DFT-r2SCAN run on triclinic BiTaO4 finished: Bi 6s electron count per atom (filled states) = 1.8, occupied Bi 6s band center relative to the valence band maximum = -7.97 eV, Bi 6p electron count per atom (filled states) = 1.2, occupied Bi 6p band center relative to the valence band maximum = -3.71 eV, Ta 5d electron count per atom (filled states) = 2.3, occupied Ta 5d band center relative to the valence band maximum = -4.08 eV
DFT-r2SCAN run on LaMgSn (space group P63/mmc) finished: La 5d electron count per atom (filled states) = 2.4, centroid of the occupied La 5d PDOS (E_F = 0) = -1.70 eV, La 4f electron count per atom (filled states) = 0.1, centroid of the occupied La 4f PDOS (E_F = 0) = -1.33 eV, Sn 5s electron count per atom (filled states) = 1.5, centroid of the occupied Sn 5s PDOS (E_F = 0) = -7.46 eV
DFT-r2SCAN run on ScMg3In4 (space group I4/mmm) finished: Sc 3d electron count per atom (filled states) = 2.0, centroid of the occupied Sc 3d PDOS (E_F = 0) = -1.67 eV, In 5s electron count per atom (filled states) = 1.3, centroid of the occupied In 5s PDOS (E_F = 0) = -5.71 eV, In 5p electron count per atom (filled states) = 2.7, centroid of the occupied In 5p PDOS (E_F = 0) = -2.97 eV
DFT-r2SCAN run on Hf2Ni (space group I4/mcm) finished: Hf 5d electron count per atom (filled states) = 3.1, centroid of the occupied Hf 5d PDOS (E_F = 0) = -1.76 eV, Ni 3d electron count per atom (filled states) = 8.8, centroid of the occupied Ni 3d PDOS (E_F = 0) = -2.45 eV
DFT-r2SCAN run on Ba8SnGe2 (space group C2/m) finished: Ge 4s electron count per atom (filled states) = 1.8, centroid of the occupied Ge 4s PDOS (E_F = 0) = -7.70 eV, Ge 4p electron count per atom (filled states) = 4.3, centroid of the occupied Ge 4p PDOS (E_F = 0) = -1.53 eV
DFT-r2SCAN run on Ba2WN3 (space group P-1) finished: Ba 5p electron count per atom (filled states) = 6.0, occupied Ba 5p band center relative to the valence band maximum = -13.32 eV, W 5d electron count per atom (filled states) = 3.8, occupied W 5d band center relative to the valence band maximum = -3.92 eV, N 2p electron count per atom (filled states) = 4.3, occupied N 2p band center relative to the valence band maximum = -3.24 eV
r2SCAN+U run on CaCuPdF6 (space group P42nm) finished: Cu 3d electron count per atom (filled states) = 9.1, occupied Cu 3d band center relative to the valence band maximum = -3.76 eV, Pd 4d electron count per atom (filled states) = 8.3, occupied Pd 4d band center relative to the valence band maximum = -1.83 eV, F 2p electron count per atom (filled states) = 5.7, occupied F 2p band center relative to the valence band maximum = -3.89 eV
r2SCAN+rVV10 run on Sr8Ga2O (space group C2/m) finished: Ga 4s electron count per atom (filled states) = 1.4, centroid of the occupied Ga 4s PDOS (E_F = 0) = -5.90 eV, Ga 4p electron count per atom (filled states) = 3.0, centroid of the occupied Ga 4p PDOS (E_F = 0) = -1.53 eV, O 2p electron count per atom (filled states) = 5.4, centroid of the occupied O 2p PDOS (E_F = 0) = -4.15 eV
r2SCAN+rVV10 run on K2Ni(C4O2S2)2·2H2O (space group P21/c) finished: K 3p electron count per atom (filled states) = 6.0, occupied K 3p band center relative to the valence band maximum = -12.76 eV, Ni 3d electron count per atom (filled states) = 8.7, occupied Ni 3d band center relative to the valence band maximum = -1.41 eV, H 1s electron count per atom (filled states) = 0.4, occupied H 1s band center relative to the valence band maximum = -8.36 eV
DFT-r2SCAN run on YCo6Ga6 (space group Immm) finished: Ga 4p electron count per atom (filled states) = 2.4, centroid of the occupied Ga 4p PDOS (E_F = 0) = -3.84 eV
DFT-r2SCAN run on TiZn16 (space group Cmcm) finished: Ti 3d electron count per atom (filled states) = 3.6, centroid of the occupied Ti 3d PDOS (E_F = 0) = -1.48 eV, Zn 3d electron count per atom (filled states) = 10, centroid of the occupied Zn 3d PDOS (E_F = 0) = -7.88 eV
DFT-r2SCAN run on Mg3HfRh4 (space group P4/mmm) finished: Hf 5d electron count per atom (filled states) = 2.9, centroid of the occupied Hf 5d PDOS (E_F = 0) = -2.84 eV, Rh 4d electron count per atom (filled states) = 8.7, centroid of the occupied Rh 4d PDOS (E_F = 0) = -2.19 eV